crystal, symmetry, case, functional, remark, result
ordered AlP0.5Sb0.5, R3m, -, PBEsol on HSE06 bands with spin–orbit coupling, doubtful, "hole mobility at 300 K (mean over directions) 636.9 cm²/(V s); hole mobility at 300 K (in the basal plane) 892.2 cm²/(V s); hole mobility at 300 K (along c) 126.2 cm²/(V s); hole mobility at 300 K (in the strained plane, on average) 892.2 cm²/(V s); hole mobility at 300 K (normal to the strained plane) 126.2 cm²/(V s)"
Cu2Ga3, P-3m1, -, AM05, -, density of states within about 0.2 eV of the Fermi level 0.378 states/eV per atom
HfScCu, P4/mmm, -, r2SCAN, "doubtful: the average over energy may be far from the value at the Fermi level itself, and can even change the other way", density of states within about 0.2 eV of the Fermi level 1.388 states/eV per atom
Tl2VF6, Fm-3m, under uniaxial strain of +1.6% in the [111] direction, optB88-vdW, -, spin polarisation near the Fermi level 100 %; largest spin moment on one atom 0.954 μB
Mg4NiRh, Cmmm, -, PET-OMat-S (machine-learned potential), -, volume 17.0 Å³ per atom
Sc2Si2S7, C2/m, -, PBEsol, -, lowest optical phonon at the zone centre (negative if imaginary) -161.5 cm⁻¹; mean electronic relative permittivity 7.657; long-wavelength refractive index (mean over directions) 2.767
ordered Ti2CSi0.5Sn0.5, P-6m2, -, r2SCAN, -, phonon-limited resistivity at 300 K 21.1 μΩ cm
AgCuAl3, I4mm, -, MACE-MPA-0 (machine-learned potential), -, volume 15.4 Å³ per atom
MoCo8, I4/mmm, -, PBEsol, without LO-TO splitting, highest zone-center phonon 286 cm⁻¹
wurtzite CdSe, P6_3mc, -0.8% (11-20) biaxial strain, PBEsol, without LO-TO splitting, highest zone-center phonon 188 cm⁻¹
Ba2AuCu, P4/mmm, -, PBEsol, -, "resistivity times mean free path, ρλ (in the basal plane) 10.98 10⁻¹⁶ Ω m²; resistivity times mean free path, ρλ (along c) 11.77 10⁻¹⁶ Ω m²; Poisson's ratio (Hill average) 0.307; longitudinal speed of sound in a polycrystal 2.612 km/s; transverse speed of sound in a polycrystal 1.377 km/s; elastic Debye temperature 148.8 K"
ordered MgS0.5Te0.5, P3m1, -, PBEsol, without LO-TO splitting, highest zone-center phonon 384 cm⁻¹
ScNi6P4, P-6m2, -, r2SCAN, -, phonon-limited resistivity at 300 K 34.7 μΩ cm
MgTaZn2, Fm-3m, -, BEEF-vdW, -, volume 16.8 Å³ per atom
FeSc3N, Pm-3m, -, PET-OMat-S (machine-learned potential), -, shear modulus (Hill average) 60.01 GPa; Young's modulus (Hill average) 148.5 GPa; elastic constant C11 174.4 GPa; elastic constant C12 53.86 GPa; elastic constant C44 59.86 GPa; Poisson's ratio (Hill average) 0.237
Ru2Al3, I4/mmm, "-4.5% (110) biaxial strain, out-of-plane dimension fixed", HSE06, -, theoretical band gap 0.00 eV
AgZn2InSe4, I-42m, on the lattice of AgZn2InS4, r2SCAN, without LO-TO splitting, highest zone-center phonon 271 cm⁻¹
Hf3TaN, Pm-3m, -, WC, -, volume 17.2 Å³ per atom
ordered Sn0.875Ge0.125AsSe, P2, -, r2SCAN+D3(BJ), -, mean distance from Ge to its 4 nearest neighbours 2.436 Å; mean distance from Sn to its 4 nearest neighbours 2.597 Å
RuCu2Al3, P4/mmm, -, PET-OMat-S (machine-learned potential), -, lowest optical phonon at the zone centre (negative if imaginary) 113.6 cm⁻¹
Al7P5As2, R3m, -, PET-OMat-S (machine-learned potential), -, volume 21.6 Å³ per atom
CaO2, Immm, -, r2SCAN, without LO-TO splitting, highest zone-center phonon 902 cm⁻¹
FrTl2NbSe3S, Cm, -, r2SCAN, -, theoretical band gap 2.30 eV
Zr5Ru3, P4/mmm, -2.25% uniaxial strain along [110], WC, -, density of states within about 0.2 eV of the Fermi level 0.716 states/eV per atom